Computed values

Q: What does HSEsol give for BaCu2O3 (space group Cmmm)?
A: The calculated band gap is 0.00 eV.

Task: estimate the GGA-PBEsol result for Ca₂HgP₂ (space group I4/mmm, #139).
Answer: lowest optical phonon at the zone centre (negative if imaginary) 56.25 cm⁻¹

Q: What does r²SCAN give for hcp lead (space group P6₃/mmc, #194) (started as C2/m) (remark: doubtful)?
A: The energy relative to the fcc structure is 9.36 meV/atom.

Q: What does SevenNet-0 (machine-learned potential) give for Rh₅Zn (space group P4/mmm, #123) (+1.6% biaxial strain in the (001) plane) (remark: without LO-TO splitting)?
A: The highest zone-center phonon is 196 cm⁻¹.

Q: What does GGA-PBEsol give for Sr2AgSn (space group C2)?
A: The density of states within about 0.4 eV of the Fermi level is 0.728 states/eV per atom and the highest zone-centre vibration of the computed cell is 141.9 cm⁻¹.

Task: estimate the r²SCAN result for In₂GaAl₃N₆ (space group P3m1, #156) (remark: without LO-TO splitting).
Answer: highest zone-center phonon 829 cm⁻¹

Q: What does SCAN give for CdGa₄As₄S (space group R3m, #160) (remark: doubtful: it includes the strain energy of another functional's geometry)?
A: The formation energy is -0.45 eV per atom.

Q: What does rVV10 give for Sc₂SiGeSe₆ (space group R3, #146) (-1.5% biaxial strain in the (0001) plane)?
A: The volume is 24.7 Å³ per atom.

Task: estimate the HSE result for Cd₂SSe (space group I4̄2d, #122).
Answer: calculated band gap 1.77 eV

Q: What does r²SCAN+D3(BJ)-ATM give for Cs₂ZnCl₄ (cesium tetrachlorozincate) (space group I4/mmm, #139)?
A: The volume is 30.5 Å³ per atom.

Q: What does r²SCAN give for In2Ga2PNAs2 (space group Pm)?
A: The highest zone-centre vibration of the computed cell is 533.5 cm⁻¹ and the energy of mixing from InGaNAs and InGaPAs in the Pmn21 structure is 27.93 meV/atom.

Q: What does GGA-PBEsol give for Mo (molybdenum) (space group Fddd, #70)?
A: The calculated band gap is 0.00 eV.
Experiment gives Mo (phase not stated) a band gap of 0 eV (a metal, no gap).

Q: What does PET-OMat-S (machine-learned potential) give for LiNbIrTl (space group F4̄3m, #216) (remark: without LO-TO splitting)?
A: The highest zone-center phonon is 366 cm⁻¹.

Q: What does PET-OMAD-S (machine-learned potential) give for Na₃YO₃ (space group Pm3̄m, #221)?
A: The longitudinal speed of sound in a polycrystal is 6.913 km/s, the transverse speed of sound in a polycrystal is 4.075 km/s and the elastic Debye temperature is 554.6 K.

Q: What does mTASK give for BiAlS3 (space group P21/m)?
A: The electron effective mass is 0.39 electron masses.

Q: What does GW (G₀W₀@PBE) give for CClN (space group Pmmn) (at 6 GPa)?
A: The calculated band gap is 7.78 eV.